Simulation summary

compound	system	method	remark	result
CuAlS2(103)/CuInS2(103) stack	-	r2SCAN+rVV10 with dielectric-dependent hybrid r2SCAN band edges	not checked against measurements	E_v(CuAlS2) - E_v(CuInS2) -0.50 eV; E_c(CuAlS2) - E_c(CuInS2) 1.78 eV
AlB2-type YSi2(11-20) contact to ZnAl2S4(111)	-	r2SCAN+rVV10 with HSE06 band edges	this method failed a lab check: a barrier's change between two metals on one substrate	electron Schottky barrier 1.39 eV; hole Schottky barrier 2.02 eV
Be(0001) in contact with Sc-terminated aluminium diboride-structured ScB2(0001)	-	r2SCAN+rVV10	-	W_sep 3.44 J m⁻²; adhesion energy W_ad (capped at twice the metal's surface energy) 3.44 J m⁻²; wetting angle 44 °; interfacial separation 2.39 Å
Cu(001) in contact with β-NaFeO2-structured LiGaO2(010)	-	r2SCAN+rVV10 with HSE06 band edges	-	electron Schottky barrier 1.68 eV
Ti3Ta on amorphous HfSiO4	-	r²SCAN	a learned potential made the glass	Φ_m of the separated electrode 3.547 eV; work of separation W_sep without relaxation 3.177 J m⁻²
monolayer SnSb2Te4 stacked on monolayer PtSTe	-	r2SCAN+rVV10	-	interlayer adhesion energy 15.03 meV/Å^2; interlayer spacing 3.705 Å; interface dipole Δ 0.061 eV
Ta(100)/Ni3Se2(10-11)	-	r2SCAN+rVV10	-	W_sep 3.70 J m⁻²; minimum interfacial distance 2.47 Å; junction contact potential -0.75 eV
LaSe(100)/BeAl2O4(100)	-	r2SCAN+rVV10	-	minimum interfacial distance 2.32 Å; interface dipole Δ -0.19 eV
ZrSi2(010)/Nb3B4(001)	-	r2SCAN+rVV10	-	W_sep 4.46 J m⁻²; minimum interfacial distance 2.59 Å; junction contact potential 1.30 eV
crystalline HfW on amorphous HfO2 with 7 O/nm² between them	-	r²SCAN	a learned potential made the glass	Φ_m of the separated electrode 4.489 eV; work of separation W_sep without relaxation 3.127 J m⁻²
Pt(110)/In2Ge2O7(110)	-	r2SCAN+rVV10	-	minimum interfacial distance 2.10 Å; interface dipole Δ -0.16 eV
Pnma BeAl2O4(101) on Fd-3m Si(100)	-	r2SCAN+rVV10 with HSE06 band edges	-	E_v(BeAl2O4) - E_v(Si) -4.23 eV; E_c(BeAl2O4) - E_c(Si) 3.06 eV
LaSc0.5Lu0.5O3/SrSnO3 on SrSnO3(001)	-	a dielectric-dependent hybrid + spin-orbit coupling	-	E_v(LaSc0.5Lu0.5O3) - E_v(SrSnO3) 0.857 eV; calculated E_g(LaSc0.5Lu0.5O3) 6.331 eV; calculated E_g(SrSnO3) 4.281 eV
NiSi(100)/Si(111) interface with Sc substituted for Ni	1.3×10¹⁴ per cm²	HSE	another sort of site lies lower; the contact is strongly strained; an idealized interface; the same calculation in r2SCAN failed its lab check	solute energy relative to the main interface site (substituted for Si, second atomic layer on the NiSi side) -0.77 eV; energy difference ΔE when replacing Ni in the fourth NiSi atomic layer, measured from the main interface site 0.00 eV; E(Ni site, bulk NiSi) − E(main interface site) 1.28 eV
Im-3m K(100) on I-42m Ag2ZnSnS4(001)	-	r2SCAN+rVV10	-	minimum interfacial distance 3.15 Å; interface dipole Δ -2.26 eV
MgF2(110)/RbTmO2(0001) stack	-	r2SCAN+rVV10 with HSE06 band edges	4f levels left out	E_v(MgF2) - E_v(RbTmO2) -8.13 eV; E_c(MgF2) - E_c(RbTmO2) -3.62 eV
Ca on O-terminated diamond(111)	-	r²SCAN	-	interface energy -5.16 J m⁻²
β-Ga2O3/β-(Al0.375Ga0.625)2O3 on β-Al0.75In0.25GaO3(010)	-	a dielectric-dependent hybrid + spin-orbit coupling	this method failed a lab check: barrier for holes	E_v(β-Ga2O3) - E_v(β-(Al0.375Ga0.625)2O3) -0.017 eV
HfSe2(0001)/BP(111)B stack	-	r2SCAN+rVV10 with HSE06 band edges	-	E_v(HfSe2) - E_v(BP) -0.25 eV; E_c(HfSe2) - E_c(BP) -1.20 eV
Ta0.7La0.3O1.6N0.4/4H-SiC gate stack	-	dielectric-dependent PBE0	a learned potential made the glass	calculated insulator band gap 4.250 eV
PrScO3(101)/CaS(100) stack	-	r2SCAN+rVV10 with HSE06 band edges	4f levels left out	E_v(PrScO3) - E_v(CaS) -1.97 eV; E_c(PrScO3) - E_c(CaS) 0.70 eV
Ti in place of Ni at the interface of NiSi2(111) on Si(111), type B	1.95×10¹⁴ per cm²	HSE	another sort of site lies lower; an idealized interface; the same calculation in r2SCAN failed its lab check	Φ_Bn 0.22 eV; hole barrier height 0.93 eV
CaF2(111)/In2Si2O7(110)	-	r2SCAN+rVV10	-	W_sep 1.04 J m⁻²; minimum interfacial distance 2.15 Å; interface dipole Δ -0.76 eV
crystalline Ir3Cu on amorphous HfO2	-	r²SCAN	a learned potential made the glass; this method failed its lab check	effective workfunction Φ_eff 4.887 eV